First-principles data

## Zr7C3N4 [Cm]
N12 results
density of states within about 0.4 eV of the Fermi level: 0.237 states/eV per atom

## NbW3S7Te [P3m1]
r²SCAN+SOC results
density of states within about 0.4 eV of the Fermi level: 0.219 states/eV per atom